Computed values

Task: estimate the r2SCAN+rVV10 result for K3As2Br9 (#164).
Answer: ρ 3.71 g cm⁻³, formation energy ΔE_cp relative to the most competing phases 10 meV atom⁻¹ and cohesive energy E_c 2.72 eV atom⁻¹

Task: estimate the r2SCAN+rVV10 result for La3CO2I3 (#12).
Answer: ρ 5.84 g cm⁻³ and cohesive energy E_c 5.76 eV atom⁻¹

Task: estimate the r2SCAN result for KMn2Zn2As3 (R-3m).
Answer: ρ 4.79 g cm⁻³, formation energy ΔE_cp relative to the most competing phases -16 meV atom⁻¹ and cohesive energy E_c 2.85 eV atom⁻¹

Task: estimate the r2SCAN result for Ti5V2Re intermetallic (#139).
Answer: ρ 6.87 g cm⁻³, formation energy ΔE_cp relative to the most competing phases 17 meV atom⁻¹, cohesive energy E_c 5.17 eV atom⁻¹ and electronic DOS g(E_F) 0.80 per eV per atom

Task: estimate the r2SCAN result for Na5(O2)3 (#119).
Answer: ρ 2.50 g cm⁻³, formation energy ΔE_cp relative to the most competing phases 65 meV atom⁻¹, cohesive energy E_c 3.08 eV atom⁻¹ and electronic DOS g(E_F) 0.33 per eV per atom

Q: What does r2SCAN+rVV10 give for Ga2SO2F4(SO4)2 (P1)?
A: The ρ is 3.28 g cm⁻³ and the cohesive energy E_c is 4.32 eV atom⁻¹.

Task: estimate the r2SCAN+rVV10 result for U2PN (#12).
Answer: ρ 11.99 g cm⁻³, cohesive energy E_c 6.39 eV atom⁻¹ and electronic DOS g(E_F) 0.574 per eV per atom

Task: estimate the vdW-DF-cx result for PdS2 (palladium sulfide) (#164).
Answer: ρ 5.65 g cm⁻³, formation energy ΔE_cp relative to the most competing phases 35 meV atom⁻¹ and electronic DOS g(E_F) 0.34 per eV per atom
When PdS2 (phase not stated) is measured, the density is 4.92 g/cm³ (phase prepared at 63 kbar, 1450 C, pycnometry).